Calculated properties

Q: What does TASK on r2SCAN geometries give for heavily zinc-doped GaN (P63mc, 2.78% of the gallium replaced, 1.2×10²¹ dopant atoms/cm³) (neutral dopants arranged periodically, fixed undoped r2SCAN cell, without spin-orbit interaction) (remark: the same calculation in HSE06 missed its lab check)?
A: The blue shift of the absorption edge is 0.149 eV.

Task: estimate the LAK on r2SCAN geometries result for heavily sulfur-doped GaN (P63mc, 2.78% of the nitrogen replaced, 1.2×10²¹ dopant atoms/cm³) (neutral dopants arranged periodically, fixed undoped r2SCAN cell, without spin-orbit interaction) (remark: the same calculation in HSE06 missed its lab check).
Answer: ΔE_BM (pristine host, rigid-band model, equal electron density) 1.488 eV, optical effective mass m*_opt from rigidly filling the undoped host's conduction band with as many electrons 0.460 m_e and unscreened plasma energy of the undoped host in the rigid-band approximation at the same electron concentration 1.91 eV